Simulation summary

- Al5Ba in P6/mmm: PET-OMat-S (machine-learned potential) (remark: without LO-TO splitting) ω_max(Γ) 304 cm⁻¹
- Sr2SCl2 in P-3m1, in the Ca2SCl2 lattice: r²SCAN+D3(BJ) (remark: without LO-TO splitting) ω_max(Γ) 282 cm⁻¹
- PtCo4Ti in F-43m: EAM (force field) (remark: without LO-TO splitting) ω_max(Γ) 446 cm⁻¹
- Ga3NAs2 in P3m1, under biaxial strain of -1.2% in the (10-10) plane: MACE-MPA-0 (machine-learned potential) (remark: without LO-TO splitting) ω_max(Γ) 528 cm⁻¹
- Ti6N in P-31m, +1.5% biaxial strain in the (0001) plane: GFN1-xTB (tight binding) (remark: without LO-TO splitting) ω_max(Γ) 323 cm⁻¹
- RuLaBa2O6 in R-3, uniaxially strained by -2% along [11-20]: PET-OMat-S (machine-learned potential) (remark: not the ground state; without LO-TO splitting) ω_max(Γ) 706 cm⁻¹
- KTlI2 in R3m, +4.5% uniaxial strain along [11-20], other dimensions held: SG4 (remark: without LO-TO splitting) ω_max(Γ) 97 cm⁻¹
- CoSc4 in I4/m, under biaxial strain of +0.5% in the (100) plane: GGA-PBEsol (remark: without LO-TO splitting) ω_max(Γ) 239 cm⁻¹